Simulation summary

1. rhombohedral Al2BiScO6 (R3): B3LYP calculated electronic band gap 4.62 eV
2. MgZnO2 (Ima2): LDA formation energy from the elements -2.33 eV per atom
3. monoclinic VInLi4O6 (Cm), -0.5% biaxial strain in the (001) plane: GW (G₀W₀@PBE) calculated electronic band gap 5.07 eV
4. ScInN2 (P3m1), +2.4% biaxial strain in the (0001) plane: GGA-PBE (remark: doubtful) ε_s 14.5